DFT results

With r²SCAN, we obtain for TaAu (P4/nmm, tetragonal) a reflectance at 450 nm of 58 %, a reflectance at 550 nm of 59 %, a reflectance at 633 nm of 55 % and a reflectance at 650 nm of 55 %. With r²SCAN+rVV10, we obtain for Pd₅BiSe₂ (I4/mmm, tetragonal) a reflectance at 450 nm of 57 %, a reflectance at 550 nm of 55 %, a reflectance at 633 nm of 50 % and a reflectance at 650 nm of 49 %. Calculations on Pu2ClF4 (R-3m) with r²SCAN+U yield a reflectance at 450 nm of 11 %, a reflectance at 550 nm of 10 %, a reflectance at 633 nm of 10 % and a reflectance at 650 nm of 10 %. Calculations on AgCu₂TiS₄ (I4̄2m, tetragonal) with r²SCAN yield a reflectance at 450 nm of 39 %, a reflectance at 550 nm of 31 %, a reflectance at 633 nm of 33 % and a reflectance at 650 nm of 33 %. Calculations on Ta₄WC₅ (R3̄m, rhombohedral) with r²SCAN yield a reflectance at 450 nm of 38 %, a reflectance at 550 nm of 63 %, a reflectance at 633 nm of 71 % and a reflectance at 650 nm of 73 %. Calculations on KY₂Ti₂O₅S₂ (P4/mmm, tetragonal) with r²SCAN yield a reflectance at 450 nm of 14 %, a reflectance at 550 nm of 12 %, a reflectance at 633 nm of 9 % and a reflectance at 650 nm of 8 %. With r²SCAN, we obtain for Ca₄RhAu (P4/mmm, tetragonal) a reflectance at 450 nm of 53 %, a reflectance at 550 nm of 63 %, a reflectance at 633 nm of 66 % and a reflectance at 650 nm of 66 %. With r²SCAN, we obtain for La3Ge5 (P-62c) a reflectance at 450 nm of 46 %, a reflectance at 550 nm of 51 %, a reflectance at 633 nm of 53 % and a reflectance at 650 nm of 53 %. Calculations on Sr₂Mg₁₂Al₇ (P3̄, trigonal) with r²SCAN yield a reflectance at 450 nm of 78 %, a reflectance at 550 nm of 76 %, a reflectance at 633 nm of 74 % and a reflectance at 650 nm of 74 %. With r²SCAN, we obtain for ScTi₂N₃ (Immm, orthorhombic) a reflectance at 450 nm of 14 %, a reflectance at 550 nm of 24 %, a reflectance at 633 nm of 71 % and a reflectance at 650 nm of 76 %. Calculations on Hf3GeC2 (P63/mmc) with r²SCAN yield a reflectance at 450 nm of 49 %, a reflectance at 550 nm of 54 %, a reflectance at 633 nm of 54 % and a reflectance at 650 nm of 54 %. With r²SCAN, we obtain for TiNiRhIn (I4̄m2, tetragonal) a reflectance at 450 nm of 51 %, a reflectance at 550 nm of 58 %, a reflectance at 633 nm of 52 % and a reflectance at 650 nm of 52 %. Calculations on Cr₂MnSnN (P4/mmm, tetragonal) with r²SCAN yield a reflectance at 450 nm of 43 %, a reflectance at 550 nm of 47 %, a reflectance at 633 nm of 52 % and a reflectance at 650 nm of 52 %. With r²SCAN, we obtain for CaZnIn₅ (P4/mmm, tetragonal) a reflectance at 450 nm of 71 %, a reflectance at 550 nm of 75 %, a reflectance at 633 nm of 79 % and a reflectance at 650 nm of 79 %. Calculations on La₂InSn₈ (P4/mmm, tetragonal) with r²SCAN yield a reflectance at 450 nm of 69 %, a reflectance at 550 nm of 71 %, a reflectance at 633 nm of 71 % and a reflectance at 650 nm of 72 %. With r²SCAN, we obtain for Mn4Fe2Ga3 (P-3m1) a reflectance at 450 nm of 46 %, a reflectance at 550 nm of 49 %, a reflectance at 633 nm of 52 % and a reflectance at 650 nm of 53 %. Calculations on Y₂PdPt₃Al₄ (P4̄m2, tetragonal) with r²SCAN yield a reflectance at 450 nm of 51 %, a reflectance at 550 nm of 59 %, a reflectance at 633 nm of 63 % and a reflectance at 650 nm of 63 %. Calculations on Ti₆CTe (R3̄m, rhombohedral) with r²SCAN yield a reflectance at 450 nm of 54 %, a reflectance at 550 nm of 57 %, a reflectance at 633 nm of 55 % and a reflectance at 650 nm of 54 %. Calculations on MgCo4B4 (P42/nmc) with r²SCAN yield a reflectance at 450 nm of 57 %, a reflectance at 550 nm of 56 %, a reflectance at 633 nm of 58 % and a reflectance at 650 nm of 58 %. With r²SCAN, we obtain for Pt₂Al (Pmma, orthorhombic) a reflectance at 450 nm of 58 %, a reflectance at 550 nm of 62 %, a reflectance at 633 nm of 65 % and a reflectance at 650 nm of 64 %. With r²SCAN, we obtain for ZrTiSbP (P6₃mc, hexagonal) a reflectance at 450 nm of 46 %, a reflectance at 550 nm of 46 %, a reflectance at 633 nm of 49 % and a reflectance at 650 nm of 48 %. With r²SCAN, we obtain for NdMgGa (P6̄2m, hexagonal) a reflectance at 450 nm of 52 %, a reflectance at 550 nm of 61 %, a reflectance at 633 nm of 60 % and a reflectance at 650 nm of 60 %. With r²SCAN, we obtain for SrRuRhSb₂ (I4̄m2, tetragonal) a reflectance at 450 nm of 36 %, a reflectance at 550 nm of 49 %, a reflectance at 633 nm of 51 % and a reflectance at 650 nm of 52 %. With r²SCAN+rVV10, we obtain for Sc₄SnSbTe₂ (P2/m, monoclinic) a reflectance at 450 nm of 37 %, a reflectance at 550 nm of 39 %, a reflectance at 633 nm of 40 % and a reflectance at 650 nm of 41 %. Calculations on Zr₂Nb₂Au (I4/mmm, tetragonal) with r²SCAN yield a reflectance at 450 nm of 55 %, a reflectance at 550 nm of 60 %, a reflectance at 633 nm of 63 % and a reflectance at 650 nm of 63 %. With r²SCAN, we obtain for Mg₄RhPtIn₂ (P6̄m2, hexagonal) a reflectance at 450 nm of 46 %, a reflectance at 550 nm of 55 %, a reflectance at 633 nm of 54 % and a reflectance at 650 nm of 53 %. With r²SCAN, we obtain for Y₃RhAu₂Zn₃ (P6̄2m, hexagonal) a reflectance at 450 nm of 56 %, a reflectance at 550 nm of 46 %, a reflectance at 633 nm of 61 % and a reflectance at 650 nm of 62 %. With r²SCAN+rVV10, we obtain for InGe₆Se₈ (R3̄, rhombohedral) a reflectance at 450 nm of 38 %, a reflectance at 550 nm of 38 %, a reflectance at 633 nm of 37 % and a reflectance at 650 nm of 37 %. With r²SCAN, we obtain for LaIrCuZn (R3m, rhombohedral) a reflectance at 450 nm of 55 %, a reflectance at 550 nm of 56 %, a reflectance at 633 nm of 60 % and a reflectance at 650 nm of 59 %. With r²SCAN, we obtain for YMg₂Sn₂ (Cmcm, orthorhombic) a reflectance at 450 nm of 61 %, a reflectance at 550 nm of 61 %, a reflectance at 633 nm of 60 % and a reflectance at 650 nm of 60 %. Calculations on AuGaAl (P4₂/mmc, tetragonal) with r²SCAN yield a reflectance at 450 nm of 61 %, a reflectance at 550 nm of 43 %, a reflectance at 633 nm of 46 % and a reflectance at 650 nm of 52 %. Calculations on Ca₄ScZn₅ (P4/mmm, tetragonal) with r²SCAN yield a reflectance at 450 nm of 51 %, a reflectance at 550 nm of 48 %, a reflectance at 633 nm of 46 % and a reflectance at 650 nm of 51 %.